First-principles data

1. BaIn (I4/mmm): PET-OMat-S (machine-learned potential) relative energy E_rel (reference: P-1 structure) -8.79 meV atom⁻¹
2. Sn6TeSe (Pmm2): DFT (PBEsol) d_max from Sn to its first coordination shell 3.132 Å
3. Ru2CoAl3 (Cmmm): r2SCAN meta-GGA V/N 13 Å3/atom
4. Ba2La2O5 (P4/mmm), at the lattice parameters of Ba2Y2O5: DSH calculated minimum direct band gap 4.098 eV